DFT results

compound & symmetry & case & functional & result \\
\hline
Al & Fm$\bar{3}$m, no. 225 & Si_Al-H_i pair, 108-site supercell, pair separation 3.26 Å, 2 common host neighbors, H coordinated by 4 Al & DFT (r2SCAN) & shortest H-Al interatomic distance 1.84 Å \\
Al$_3$Sc & Pm$\bar{3}$m, no. 221 & hydrogen trapped by the scandium vacancy, H with 4 Al and 1 Sc neighbors & DFT (r2SCAN) & shortest H-Al interatomic distance 1.91 Å; shortest H-Sc interatomic distance 2.01 Å; separation between H and the nearest non-vacant Al site of the ideal lattice 1.88 Å; distance from H to the nearest Sc vacancy 2.1 Å \\